surface reaction Mo(N(CH3)2)4(NH3)* → Mo(N(CH3)2)4* + NH3* on β-Mo2N(001) with mixed Mo/N termination; RPBE//rev-vdW-DF2 (remark: this method puts whole depositions too far uphill; the program warned about an electronic state); ΔE_rxn (species adsorbed separately): -1.14 eV